Calculated properties

At the r2SCAN+rVV10 level, a 6-atom Re cluster on bare AlN(10-10) (lowest flat-lying form) (remark: the flat form isn't level) shows a minimum Re-Re interatomic distance in the cluster of 2.24 angstrom, a shortest distance to a surface N atom of 1.96 angstrom, an overall charge state of the cluster from Bader charge analysis of -0.37 e, a sum of the Hirshfeld spin moments of the cluster atoms of 4.1 Bohr magnetons and an adhesion energy of the cluster to the support, without cluster relaxation energy (positive = attractive) of 13.52 eV.